Simulation summary

Calculations on a Ti atom (bonded to 3 O at 2.04 to 2.20 Å and 3 N at 2.07 to 2.14 Å; bonded to the added O; in the electrode's outer plane that the polarization points away from) at interstitial O (1.5 Å into the orthorhombic Hf0.5Zr0.5O2 from the electrode's outer plane that the polarization points away from) in a stack of TiN(111)/Hf0.5Zr0.5O2 (orthorhombic)/TiN(111) + 5.6 O/nm² with r2SCAN ΔSCF (remark: atoms' shifts narrowly missed their lab check; one small model of the interface; the oxide has a head-to-head domain wall; includes a wider rearrangement of the stack; atoms move off their sites) yield a Fermi-level-referenced Ti 2p3/2 binding energy (calibrated with one measured line) of 455.22 eV and an EB(Ti 2p) − mean EB(Ti 2p, defect-free electrode interior) of 0.07 eV.

Calculations on a C atom (in C10H24N3W; bonded to 3 H and C; one of 6 alike) of reacted W(NtBu)2(NMe2)2 (split into C10H24N3W (on Mo) and C2H6N (on Mo)) on Mo(110) (clean surface) (coverage 0.65 per nm²) with r2SCAN ΔSCF on r2SCAN+rVV10 geometries (remark: not checked against measurements; other products may be lower) yield an initial-state part of the C 1s shift (relative to C bonded to 3 H and C in gaseous W(NtBu)2(NMe2)2, after adding the adsorbate-free surface's work function) of 1.79 eV.

With HSE06 on r2SCAN geometries, we obtain for an O atom (bonded to 2 In and 2 Ga; 2.93 Å from the defect) at interstitial H (charge +1; as a hydroxyl; nearest metals Ga at 2.5 Å, Ga at 2.5 Å, Ga at 3.3 Å, Zn at 3.4 Å and Ga at 3.5 Å) in a-In–Ga–Zn–O with cation ratio In:Ga:Zn = 1:3:2 (remark: such values missed their lab check; a learned potential made the glass) a ¹⁷O quadrupole coupling C_Q (eQV_zz/h) of 1.03 MHz.

With PBEsol ΔSCF on r2SCAN+rVV10 geometries, we obtain for a C atom (bonded to 3 H and Si) of intact adsorbed SiMeCl3 on Ru(0001), with a quarter layer of O in hcp hollows (2×2) (coverage 0.99 per nm²) (remark: its lab check passed, but had no case like this; at best metastable, as a reacted form is lower) a C 1s BE (vs. EF, one-point calibration to experiment) of 284.68 eV.

Calculations on a parallel bilayer of GaSe-type AlSe in AbbA BccB stacking (sites lettered from the bottom, anions in capitals) with r2SCAN+rVV10 yield a van der Waals gap (distance between facing atomic planes) of 3.376 Å, a rigid-layer shear (C) mode frequency of 14.2 1/cm and a rigid-layer compressional mode frequency of 28.5 1/cm.

With PBEsol on HSE06 geometries, we obtain for the Si–Zn complex (Si_{Al}–Zn_{Al}) in 2H-AlN (charge +1, spin 1/2, about C1 symmetry, nucleus: N with 3 Al at 1.85 to 1.89 Å and 1 Zn at 1.95 Å, 3.28 Å from the atom with the most spin) a ¹⁴N Fermi contact hyperfine constant of 1.99 MHz, a ¹⁴N anisotropic hyperfine constant b (A∥ = a + 2b) of 3.93 MHz, a quadrupolar coupling constant CQ for nitrogen-14 of 1.14 MHz and a net unpaired spin inside the atomic Voronoi polyhedron of 0.078 electrons.

With r2SCAN+rVV10, we obtain for a surface Zr atom (bonded to 6 O; 1.4 Å below the adsorbate-free surface's top heavy atom) beside intact adsorbed acetone on hydroxyl-covered monoclinic ZrO2(-111) with a bridging OH density of 4.5 × 10¹⁴ cm⁻² (coverage 0.75 per nm²) (remark: a bond of the surface opens) a minimum Zr–O bond length of 1.98 Å and a distance from Zr to its farthest bonded O neighbor of 2.21 Å.

Calculations on the band of the rock of CH3 bonded to Al (the lower in wavenumber of 2 such; 2 modes per cell) at the reacting site after the step Si-H* + AlMe3 → Si-AlMe2* + CH4 on Si(100)-(2×1), with one H on each dimer atom (1.2 nm² cell) with DFT-PBEsol (remark: the product may have lower forms) yield an intensity-weighted ⟨ν̃_harm⟩ of 627 1/cm.